DFT results

distorted cubic TaN(100) without adsorbates, surface Ta atom (bonded to 5 N, and to O of the adsorbate; 0.6 Å below the adsorbate-free surface's top heavy atom) beside intact adsorbed EtOH, adsorbate coverage of 0.65 per nm² | PBEsol ΔSCF on r2SCAN+rVV10 geometries (remark: its lab check passed, but had no case like this; the thin slab distorts; the surface is metastable, as it has a lower form; the slab is probably too thin, so it may be 0.4 eV off; its calibration, in a metal, may not carry over) | core-level Ta 4f7/2 binding energy (from the Fermi level, calibrated to one measured line) 23.79 eV